DFT results

compound	space group	method	result
Cd2Sb3Br	C2/c, no. 15	r²SCAN+rVV10	number of electrons in occupied 4p states per Br atom 5.7; DOS-weighted average of E − E_VBM over occupied Br 4p states -2.79 eV
Ta3Sb(PO4)6	R3, no. 146	DFT-r2SCAN	number of electrons in occupied 3p states per P atom 1.0; DOS-weighted average of E − E_VBM over occupied P 3p states -6.66 eV; number of electrons in occupied 2p states per O atom 5.0; DOS-weighted average of E − E_VBM over occupied O 2p states -4.42 eV